{"compound": "adsorbate-free cubic-phase TaN(100) with structural distortion", "system": "surface Ta atom (bonded to 5 N, and to F of the adsorbate; 0.5 Å below the adsorbate-free surface's top heavy atom) beside reacted CF3 (split into CF2 (on Ta) and F (on Ta)), areal coverage of 0.65 per square nanometer", "method": "RPBE ΔSCF on r2SCAN+rVV10 geometries", "remark": "its lab check passed, but had no case like this; the thin slab distorts; the surface is metastable, as it has a lower form; the slab is probably too thin, so it may be 0.4 eV off; other products may be lower", "ΔEB(Ta 4f7/2) relative to the substrate line [eV]": 0.24}
{"compound": "amorphous Ta2O5 with 4.7 OH per nm²", "system": "Ta atom (in C6H18N3Ta; bonded to 3 N, and to 2 O of the surface) of the adsorbed product of the step O-H* + O-Ta(NMe2)4* → (O)2Ta(NMe2)3* + HNMe2 (earlier: Ta(NMe2)5 binds at O-H and loses NMe2 as HNMe2), coverage 0.79 per nm²", "method": "PBEsol ΔSCF on r2SCAN+rVV10 geometries", "remark": "its lab check passed, but had no case like this; one small patch, and a learned potential made the glass; the surface is metastable, as it has a lower form; the product may have lower forms; less sure for a transition metal in a compound", "ΔEB(Ta 4f7/2) relative to the substrate line [eV]": -0.74}
{"compound": "bare anatase TiO2(101)", "system": "Ta atom (in C8H24N4Ta; bonded to 4 N, and to 3 O of the surface) of the adsorbed product of the step Ta(NMe2)5 → Ta(NMe2)4* + NMe2*, coverage 0.86 per nm²", "method": "PBEsol ΔSCF on r2SCAN+rVV10 geometries", "remark": "not checked against measurements; the product may have lower forms; less sure for a transition metal in a compound", "Ta 4f7/2 binding-energy shift from the gas-phase Ta(NMe2)5 reference (Ta bonded to 5 N) [eV]": 2.11}
{"compound": "bare C54-phase TiSi2(001)", "system": "Ta atom (in F4Ta; bonded to 4 F, and to 2 Si of the surface) of reacted TaF5 (split into F4Ta (on Si and Ti) and F (on Ti)), areal coverage of 0.64 per square nanometer", "method": "RPBE ΔSCF on r2SCAN+rVV10 geometries", "remark": "not checked against measurements; the thin slab distorts; the surface is metastable, as it has a lower form; other products may be lower; less sure for a transition metal in a compound", "XPS chemical shift of Ta 4f7/2 vs. Ta bonded to 5 F in TaF5(g) (adsorbate-free surface work function added) [eV]": -7.32}
{"compound": "adsorbate-free β-Ga2O3(010)", "system": "Ta atom (in Cl4Ta; bonded to 4 Cl, and to 2 O of the surface) of reacted TaCl5 (split into Cl4Ta (on Ga and O) and Cl (on Ga)), areal coverage of 0.73 per square nanometer", "method": "PBEsol ΔSCF on r2SCAN+rVV10 geometries", "remark": "not checked against measurements; the surface is metastable, as it has a lower form; other products may be lower; less sure, as electrons probably drifted into a level that the hole pulls down; less sure for a transition metal in a compound", "ΔBE(Ta 4f7/2) vs. gas-phase TaCl5 (reference Ta bonded to 5 Cl) [eV]": -1.41}